{"compound": "Cu4PdCa", "space_group": "F-43m", "system": "same cell size and shape as CaPdAg4", "method": "r2SCAN meta-GGA", "remark": "without LO-TO splitting", "highest-frequency Γ mode without LO–TO splitting [1/cm]": 140}
{"compound": "O1-NiO2", "space_group": "P-3m1", "method": "DD-PBE0", "calculated E_gap [eV]": 2.2}
{"compound": "MoNbGe4", "space_group": "C2/m", "method": "r2SCAN+SOC", "calculated E_gap [eV]": 0.0}
{"compound": "AlGaIn2P4", "space_group": "Pm", "system": "-3% strain along [010], no Poisson relaxation", "method": "DFT (PBEsol)", "remark": "without LO-TO splitting", "highest-frequency Γ mode without LO–TO splitting [1/cm]": 430}
{"compound": "Rb3WS4", "space_group": "I-43m", "method": "PET-MAD-S 1.6 (machine-learned potential)", "bulk modulus K [GPa]": 14}
{"compound": "MoTiN", "space_group": "P31m", "method": "HSE06 hybrid DFT", "calculated E_gap [eV]": 0.0}
{"compound": "SrRhAl4Si2", "space_group": "P4/mmm", "method": "DFT (PBEsol)", "E_f [eV/atom]": -0.6}
{"compound": "ZnNiCu", "space_group": "Imma", "method": "PET-OMat-S (machine-learned potential)", "atomic volume [A^3/atom]": 13}
{"compound": "Nb3TaN4", "space_group": "Cm", "method": "DFT-LDA", "calculated E_gap [eV]": 0.4}
{"compound": "Zn5Se4Te", "space_group": "I-4m2", "system": "-2% isotropic strain within the (100) plane", "method": "HSEsol", "calculated direct band gap [eV]": 1.982, "total energy per atom referenced to zero strain [meV/atom]": 7.105, "mean in-plane stress (negative in compression) [GPa]": -2.458}
{"compound": "Ti3CN2", "space_group": "I4/mmm", "method": "LAK", "remark": "doubtful: it includes the strain energy of another functional's geometry", "E_f [eV/atom]": -1.6}
{"compound": "AgLaSb2", "space_group": "P4/nmm", "method": "r2SCAN+rVV10", "average DOS within approximately ±0.2 eV of the Fermi level [states/eV per atom]": 0.205}